Simulation summary

Task: estimate the r2SCAN+rVV10 result for the reaction La-O + NH3 → La-NH2 + H-O of one molecule with one La-O bond in non-crystalline La2Hf2O7 (2.43 Å reactive La–O bond, one picked for a low TS, attacked La: 5 O neighbours, leaving-group O: 1 Hf and 2 La neighbours at 118° and 129° to the bond, product state) (remark: a learned potential made the glass; other bonds change too; the attacked bond doesn't fully break).
Answer: atoms-in-molecules (AIM) charge on the La undergoing attack 2.13 e, leaving O Bader charge -1.32 e, net Bader charge on the reacting molecule's N -1.40 e and net atomic charge of the transferred H from Bader analysis 0.61 e